Calculated properties

RPBE//r2SCAN+rVV10 gives the etch step CF3I(g) → CF3 (on 1 O) + I (on 3 In) (CF3I breaking its C-I bond) on clean bixbyite In₂O₃(111) surface (1.78 nm² supercell) (remark: not checked against measurements) an activation barrier (from the adsorbed state) of 1.39 eV, a transition-state energy (relative to the separated reactants) of 1.45 eV, a reverse barrier of 3.59 eV and an overall barrier (largest rise from any state to a later one) of 1.45 eV.

RPBE//r2SCAN+rVV10 gives the reaction N-H* + VO(OiPr)3 → N-VO(OiPr)2* + iPrOH (first ligand exchange) on β-Si₃N₄(0001) with mixed NH₂ (6.0 per nm²) and NH (6.0 per nm²) termination (surface cell area 1.50 nm²) (remark: r2SCAN+rVV10 missed its lab check on barriers) an activation barrier (from the adsorbed state) of 1.72 eV, a transition-state energy (relative to the separated reactants) of 2.05 eV, a reverse barrier (from the adsorbed products) of 1.22 eV and an overall barrier (largest rise from any state to a later one, desorption included) of 2.05 eV.

RPBE//r2SCAN+rVV10 predicts that the reaction AlMe3 → AlMe2* + Me* (dissociative adsorption) on pristine Pd(111) surface (surface cell area 1.05 nm²) (remark: r2SCAN+rVV10 missed its lab check on barriers; its electronic state is in doubt) has an activation barrier (from the adsorbed state) of 0.02 eV, a transition-state energy (relative to the separated reactants) of -0.52 eV and a reverse barrier of 0.30 eV.

RPBE//r2SCAN+rVV10 gives the reaction GeH4(g) → GeH3* + H* (dissociative adsorption; GeH3 goes to the N atom and H to the Al atom) at two bonded surface atoms (bare Al and bare N) on pristine AlN(11-20) (1.07 nm² surface cell) (remark: r2SCAN+rVV10 missed its lab check on barriers) an activation barrier (from the adsorbed state) of 0.63 eV, a transition-state energy (relative to the separated reactants) of 0.66 eV and a reverse barrier of 0.99 eV.

HSE06-D3(BJ)//r2SCAN+rVV10 predicts that the ligand transfer F* + Ga(NMe2)3 → NMe2* + GaF(NMe2)2, which hands NMe2 to a top Al atom (originally bonded to 4 F and 2 O) on a-AlOF (surface unit cell of 1.39 nm²) (remark: r2SCAN+rVV10 missed its lab check on barriers; a higher saddle may lie on the way; a lower path may exist; one site of one small amorphous model; the barrier may be largely the molecule's release from another site; the starting site has a lower form) has an activation barrier (from the adsorbed state) of 3.35 eV, a transition-state energy (relative to the separated reactants) of 0.00 eV, a reverse barrier (from the adsorbed products) of 2.11 eV and an overall barrier (largest rise from any state to a later one, desorption included) of 3.35 eV.

HSE06-D3(BJ)//r2SCAN+rVV10 with a CCSD(T) cluster correction gives the reaction O-BH2* + NH3 → O-BH(NH2)* + H2 (co-reactant's ligand exchange; following O-H* + BH3 → O-BH2* + H2; the grafted B is bonded to one O of the surface) on hydroxylated α-cristobalite SiO₂(101) (single silanols, 4.9 OH/nm²) (1.63 nm² surface cell) (remark: r2SCAN+rVV10 missed its lab check on barriers) an activation barrier (from the adsorbed state) of 1.34 eV, a transition-state energy (relative to the separated reactants) of 0.08 eV and a reverse barrier (from the adsorbed products) of 1.36 eV.

r2SCAN on r2SCAN+rVV10 geometries gives the reaction Ti-O + H2S → Ti-SH + H-O of one molecule with one Ti-O bond in amorphous TiO2 (at one 2.08 Å bond picked for a low transition state and for a low product, with the attacked Ti bonded to 5 O, and the leaving O to 2 Ti at an angle of 143° to the bond) (remark: barely checked against measurements; a learned potential made the glass; other bonds change too; probably about 0.2 eV too low, to judge by coupled cluster on molecules; the search is unsure in glasses with a metal; includes the molecule's move from another atom, where it may react more easily; the attacked bond doesn't fully break) an activation barrier (from the molecule's lowest state beside the bond) of 0.40 eV.

HSE06-D3(BJ)//r2SCAN+rVV10 gives the reaction WF6 → WF5* + F* (dissociative adsorption) on bare Ge(100), with buckled dimers (p(2×2)) (surface cell area 1.28 nm²) (remark: r2SCAN+rVV10 missed its lab check on barriers; a lower path may exist; the saddle covers only part of the step) an activation barrier (from the adsorbed state) of 0.18 eV, a transition-state energy (relative to the separated reactants) of -0.41 eV, a reverse barrier (largest rise from a minimum to a saddle) of 0.34 eV and an overall barrier (largest rise from any state to a later one) of 0.18 eV.

r2SCAN+rVV10 predicts that the reaction Ga(CH3)3(g) + H* → Ga(CH3)2* + CH4(g) (exchange with a surface group; the molecule's C atom bonds to the surface group's H atom, and the rest of the molecule stays on the surface) at a surface In atom on H-covered InN(0001) (H on three top atoms in four, 1.30 nm² cell) (remark: not checked against measurements; the barrier may be largely the molecule's release from another site) has an activation barrier (from the adsorbed state) of 1.20 eV, a transition-state energy (relative to the separated reactants) of 0.13 eV and a reverse barrier (from the adsorbed products) of 1.87 eV.

rev-vdW-DF2//r2SCAN+rVV10 gives the ligand transfer F* + Zn(CH3)2 → CH3* + ZnF(CH3), which hands CH3 to a top Zn atom (originally bonded to 5 F) on ZnF₂(110) (surface unit cell of 1.65 nm²) (remark: r2SCAN+rVV10 missed its lab check on barriers) an activation barrier (from the adsorbed state) of 0.17 eV, a transition-state energy (relative to the separated reactants) of -0.44 eV, a reverse barrier (from the adsorbed products) of 0.08 eV and an overall barrier (largest rise from any state to a later one, desorption included) of 1.54 eV.

r2SCAN on r2SCAN+rVV10 geometries predicts that the reaction Si-O + HBr → Si-Br + H-O of one molecule with one Si-O bond in H-free a-SiO_xC_y with 9 at.% C (cell composition Si₄₂C₁₀O₆₄) (via the lowest-energy TS located among the bonds studied) (remark: barely checked against measurements; the glass is a bond-switching model; probably about 0.2 eV too low, to judge by coupled cluster on molecules) has an activation barrier (from the molecule's lowest state beside the bond) of 0.51 eV.

HSE06-D3(BJ)//r2SCAN+rVV10 gives the reaction Si2H6(g) → SiH3* + SiH3* (dissociative adsorption) at the two atoms of one dimer (bare As and bare As) on clean β2(2×4)-reconstructed InAs(001) (first-layer dimer, supercell area 2.96 nm²) (remark: r2SCAN+rVV10 missed its lab check on barriers) an activation barrier (from the adsorbed state) of 1.76 eV, a transition-state energy (relative to the separated reactants) of 1.20 eV, a reverse barrier of 1.17 eV and an overall barrier (largest rise from any state to a later one) of 1.76 eV.